Simulation summary

Q: What does PBEsol give for orthorhombic HfTiGe₂Si₂ (1 1 0) in F222 (6.5 Å film)?
A: The density of states within about 0.2 eV of the Fermi energy is 0.461 states/eV per atom.

Q: What does PBE+D4 give for rhombohedral InSbTe₃ in R3m (remark: doubtful)?
A: The density of states within about 0.2 eV of the Fermi energy is 0.179 states/eV per atom.